Crystal, Symmetry, Theory, Result
NbFeNi, Imma, r2SCAN, resistivity times mean free path along worst axis 13.7 ×10⁻¹⁶ Ω m²
titanium iron antimonide Ti10FeSb5, No. 97, r2SCAN, mean Bader basin volume (Ti) 12.7 Å³; mean Bader basin volume (Fe) 19.0 Å³; mean Bader basin volume (Sb) 28.1 Å³
rubidium palladium indium chloride RbPdInCl6, No. 149, r2SCAN+rVV10, energy above hull 49 meV/atom; cohesive energy 3.14 eV/atom; density 3.24 g/cm³
Hf2Cu4ZnAl, P-3m1, r2SCAN, reflectance (450 nm) 49 %; reflectance (550 nm) 48 %; reflectance (633 nm) 46 %; reflectance (650 nm) 46 %